4H-SiC(0001) slab whose top Si atoms each carry one OH, reaction O-H* + SiH3(NiPr2) → O-SiH3* + HNiPr2 (first ligand exchange), slab model with a 0.98 nm² lateral cell / ωB97M-V//r²SCAN+rVV10 with a CCSD(T) cluster correction (remark: not checked against measurements; on the hexagonally stacked one of this polytype's two terraces) / E_ads before reaction (negative = bound) -0.58 eV / ΔE_rxn from the separated reactants to the separated products -0.66 eV
pristine Ir(111), O atom (in C5H7O2; bonded to C, and to Ir of the surface; O-C 1.26 Å, O-surface Ir 2.16 Å) of the adsorbed product of the step Cu(acac)2 → Cu(acac)* + acac*, coverage = 0.98/nm2 / RPBE ΔSCF on r²SCAN+rVV10 geometries (remark: not checked against measurements; the product may have lower forms) / EB(O 1s) + Φ(adsorbate-free surface) − EB(O 1s of O bonded to 2 H in gas-phase H2O) -3.57 eV